Computed values

DFT (LDA) gives PtNiTe2 (space group R3m, #160) a volume of 20.4 Å³ per atom. PET-MAD-S 1.6+D3(BJ) (machine-learned potential) predicts that Ca2H2ClBr (space group P4mm) (-1% biaxial strain in the (001) plane) has a volume of 17.8 Å³ per atom. AM05 predicts that Ca6BiSiN2 (space group Fm-3m, #225) has a volume of 22.2 Å³ per atom. DFT-PBEsol predicts that RuCoRh (space group I4mm, #107) has a volume of 12.3 Å³ per atom.